The (11-20) surface plane of AlInO<sub>3</sub> (R3c) (t<sub>film</sub> = 5.2 Å) was studied in r²SCAN, where its E<sub>surf</sub> equals 1.40 J m⁻².
corundum-type O<sub>3</sub>Ti<sub>2</sub> was studied in revTPSS (remark: doubtful), where its mean density of states in a window of roughly ±0.4 eV centred on E<sub>F</sub> equals 0.432 states/eV per atom.
Within GGA-PBE, C substituting for N in Ga2NAs (P3m1) (11.1% C) is found to have a unit-cell edge length a of 3.605 Å, a cell parameter along the c axis of 6.153 Å, an average of the 4 shortest interatomic distances from the doping site of 2.070 Å and a volume change per atom of -0.479 %.
Within rSCAN, Hg substituting for Al (next to 6 Al and 6 Ti) in TiNbAlC (P-6m2) (1 in 8) (remark: doubtful: it includes the strain energy of another functional's geometry) is found to have a substitution energy E<sub>sub</sub> of 0.58 eV.
A neutral Ti vacancy in TiTaAl6 (P4/mmm) (32-atom cell) was studied in SCAN, where its mean density of states in a window of roughly ±0.4 eV centred on E<sub>F</sub> equals 0.302 states/eV per atom.
Within PBE+D3(BJ), a nanosheet of δ-GaSe (P6<sub>3</sub>mc) (3 layers thick) is found to have a conduction band minimum below the vacuum level of 4.04 eV. Experiment gives GaSe (phase not stated) an electron affinity of 3.35 eV.
The (11-20) surface plane of Al<sub>2</sub>O<sub>3</sub> (R-3) (t<sub>film</sub> = 4.8 Å) was studied in GGA-PBEsol, where its E<sub>surf</sub> equals 1.62 J m⁻². In the lab, Al2O3 (phase not stated) shows a mean surface energy of 0.905 J/m² (face).
Within PW91, AuK<sub>2</sub>ORb (P4/mmm) is found to have a G<sub>Hill</sub> of 10.96 GPa, a VRH-averaged elastic modulus E of 27.28 GPa, a highest Γ-point phonon frequency of the simulation cell of 211.8 1/cm, a Poisson's ratio (Hill) of 0.245, a polycrystalline longitudinal elastic wave velocity v<sub>l</sub> of 2.858 km/s and a polycrystalline transverse sound velocity of 1.661 km/s.
The (001) surface of Nb5Sb4 (I4/m) (7.1 Å film) was studied in MACE-MPA-0 (machine-learned potential), where its E<sub>surf</sub> equals 1.49 J m⁻².
A (0001)-oriented film of In<sub>3</sub>Ni<sub>2</sub> (around 11 angstroms thick, outermost indium swapped out for aluminum) was studied in rVV10 (remark: doubtful), where its mean density of states in a window of roughly ±0.2 eV centred on E<sub>F</sub> equals 0.383 states/eV per atom.
The (111) surface plane of Ni<sub>3</sub>Si (Pm-3m) (t<sub>film</sub> = 6.0 Å) was studied in GGA-PBE (remark: doubtful: it includes the strain energy of another functional's geometry), where its E<sub>surf</sub> equals 1.82 J m⁻².
Within r²SCAN, the (101) surface plane of NiRuSi<sub>4</sub> (P4/mmm) (t<sub>film</sub> = 9.5 Å) is found to have a work function φ of 5.12 eV.
Within PBEsol+D3, a nanosheet of Sb<sub>2</sub>Te<sub>3</sub> (R-3m) (2 layers thick) is found to have an ionization potential (IP) of 4.54 eV.
The (110) surface plane of Ge<sub>2</sub>N<sub>2</sub>O (Cmc2<sub>1</sub>) (t<sub>film</sub> = 19.7 Å) was studied in GGA-PBEsol, where its average nearest-neighbor distance equals 1.798 Å, its height difference between the highest and lowest nuclei in the film equals 18.17 Å and its minimum nearest-neighbour distance equals 1.746 Å.
The (11-20) surface plane of h-MgO (P6<sub>3</sub>/mmc) (t<sub>film</sub> = 8.8 Å) was studied in HSE06@PBE, where its ionization potential (IP) equals 6.59 eV. As measured, MgO (Fm-3m) has an ionisation energy of 6.7 eV (MIES).
Within RPBE, a Pt-on-Li substitution (Pt<sub>Li</sub>) in Li<sub>2</sub>NO<sub>6</sub>P (R32) (x_Pt = 25%) is found to have a net μ<sub>spin</sub> per cell of 1.069 Bohr magnetons and a maximum local spin moment of 0.927 Bohr magnetons.
ordered Cd<sub>0.2</sub>Zn<sub>0.8</sub>S (I-4m2) was studied in Stillinger-Weber (force field), where its bulk modulus B equals 75 GPa.
InLa<sub>2</sub>O<sub>6</sub>Sc (P2<sub>1</sub>/c) was studied in GGA-PBEsol, where its unit-cell edge length a equals 5.668 Å, its cell parameter along the b axis equals 5.853 Å, its cell parameter along the c axis equals 9.907 Å, its density equals 6.571 g/cm³, its average nearest-neighbor distance equals 2.154 Å and its β (conventional cell) equals 124.9 deg.
Within MS2, the (0001) surface plane of hcp Cu (P6<sub>3</sub>/mmc) (t<sub>film</sub> = 16.5 Å) is found to have a work function φ of 4.90 eV. When Cu (Fm-3m) is measured, the work function is 4.46 eV (mean of literature values, contact potential).
Neutral interstitial Sn (Sn<sub>i</sub>) in S<sub>8</sub>Sn<sub>3</sub>Ti (R-3m) (24 atoms per supercell) was studied in GGA-PBEsol, where its calculated highest occupied to lowest unoccupied eigenvalue gap equals 0.000 eV.
Within PBE+D3, a neutral P vacancy (V<sub>P</sub>) (site 1 of 2) in ordered AlP<sub>0.5</sub>As<sub>0.5</sub> (P-4m2) (24 atoms per supercell) is found to have a calculated width of the largest electronic gap close to E<sub>F</sub> of 0.669 eV and a calculated highest occupied to lowest unoccupied eigenvalue gap of 0.000 eV.
Within GGA-PBE, the (100) surface plane of BaBiClO<sub>2</sub> (Cmcm) (t<sub>film</sub> = 8.7 Å) is found to have a conduction band minimum below the vacuum level of 2.97 eV.
ordered Al<sub>0.5</sub>InGa<sub>0.5</sub>O<sub>3</sub> (R3) was studied in HSE, where its calculated energy gap equals 3.75 eV.
Within LDA, α-ThSi2-type LaSi<sub>2</sub> is found to have a mean density of states in a window of roughly ±0.2 eV centred on E<sub>F</sub> of 0.515 states/eV per atom.
A nanosheet of ordered W<sub>0.5</sub>Mo<sub>0.5</sub>Te<sub>2</sub> (Pmn2<sub>1</sub>) (3 layers thick) was studied in PBE+D3(BJ), where its energy of cleavage equals 0.59 J m⁻².
Within HSE06@PBE, the (100) surface plane of ordered PbS<sub>0.5</sub>Se<sub>0.5</sub> (P4/nmm) (t<sub>film</sub> = 4.3 Å) is found to have an ionization potential (IP) of 5.26 eV.
Within r²SCAN+rVV10, the (001) surface plane of Cu<sub>4</sub>Ni (C2/m) (t<sub>film</sub> = 5.4 Å) is found to have a mean density of states in a window of roughly ±0.2 eV centred on E<sub>F</sub> of 0.513 states/eV per atom.
Within GGA-PBEsol, the (001) surface plane of CoNi (Fd-3m) (t<sub>film</sub> = 3.5 Å) is found to have a mean density of states in a window of roughly ±0.2 eV centred on E<sub>F</sub> of 1.343 states/eV per atom, a spin polarization near the Fermi level of -74.64 % and a maximum local spin moment of 1.877 Bohr magnetons.
Neutral antisite C on the Si sublattice (C<sub>Si</sub>) in wurtzite CSi (36 atoms per supercell) was studied in LDA, where its calculated width of the largest electronic gap close to E<sub>F</sub> equals 2.169 eV and its calculated highest occupied to lowest unoccupied eigenvalue gap equals 2.169 eV. Experiment gives undoped CSi (2H, P63mc) a band gap of 3.2 eV.
CoPt2Cu (Pmmm) was studied in SevenNet-l3i5 (machine-learned potential), where its bulk modulus B equals 196 GPa.
Within LDA, the (100) surface plane of HfLi<sub>2</sub>O<sub>3</sub> (C2/m) (t<sub>film</sub> = 9.3 Å) is found to have an average nearest-neighbor distance of 1.985 Å, a height difference between the highest and lowest nuclei in the film of 7.363 Å and a minimum nearest-neighbour distance of 1.872 Å.
Within WC, CdHgS<sub>6</sub>Zn<sub>4</sub> (Pm) (remark: doubtful: it includes the strain energy of another functional's geometry) is found to have an E<sub>f</sub> of -0.67 eV per atom.